Compound	System	Functional	Remark	Result
N-for-O substitution with extra H near the interface of a-SiO₂ capping a-InGaZnO₄ (model 2)	at a depth of 1.5 Å in amorphous InGaZnO₄ from interface 1	HSE06	one site in one model; includes a wider rearrangement of the stack; a lower state of another sort isn't counted; an unsure charge correction; the passivant doesn't stay bonded at the defect; a nearby site is lower; its depth differs with its charge; not checked against measurements	energy change on passivation, atoms exchanged with H₂ molecules, Fermi level at midgap of amorphous InGaZnO₄ (negative if exothermic) -1.46 eV
SiFI₃* dissociation to SiI₃* and F* on Mo/Si-terminated t-MoSi₂(110)	-	harmonic transition-state theory on r2SCAN+rVV10//rev-vdW-DF2	the same calculation in rev-vdW-DF2 missed its lab check on barriers; the saddle has no imaginary mode on a rigid slab; it probably has a faster way to split; an earlier saddle may be higher	log10(k_1/s⁻¹), forward step, T = 200 °C 5.1; log10(k_1/s⁻¹), forward step, T = 300 °C 6.4; log10(k_1/s⁻¹), forward step, T = 400 °C 7.3; log10 k_b (s⁻¹ per site, unit coverages) at 300 °C 8.7; log10 γ at 300 °C, γ = reaction probability per gas-surface collision 0.0
bilayer of GaSe-type Ga2SSe (Se-Ga-Ga-S from the bottom) on GaS in AbbA AccA stacking	site letters run upward, cations lowercase and anions uppercase, layers constrained to equal in-plane lattice constants	HSE06-D3(BJ) on r2SCAN+rVV10 geometries	not checked against measurements; sensitive to the layer spacing, which this method didn't relax	energy referenced to the AbbA BaaB stacking configuration 92.28 meV per unit cell
vacancy-compensated, anion-doped Pca2₁ Hf₀.₅Zr₀.₅O₂ with C on 1.56% of anion sites and 1.56% of O sites empty	unstressed, disorder represented by a single Hf₁₆Zr₁₆CO₆₂ quasirandom cell	PBEsol	not checked against measurements	theoretical E_gap (counting any defect levels) 2.55 eV